MgNi5As4 [P21/m]
functional: r2SCAN+rVV10
total magnetic moment per atom: 0.00 μB/atom